Computed values

| compound | space group | method | mean density of states in a window of roughly ±0.4 eV centred on E_F [states/eV per atom] | Voigt–Reuss–Hill shear modulus [GPa] | isotropic Young's modulus in the Voigt–Reuss–Hill (VRH) scheme [GPa] | maximum phonon frequency at Γ (simulation cell) [cm⁻¹] | ΔE_mix vs. P-4m2 FeCoPd2P2 and P-4m2 FeCoPd2As2 [meV atom⁻¹] | polycrystalline Poisson's ratio ν (Hill average) |
|---|---|---|---|---|---|---|---|---|
| FeCoPd2AsP | I212121 | DFT-PBEsol | 0.766 | 51.41 | 141.8 | 432.3 | 10.24 | 0.379 |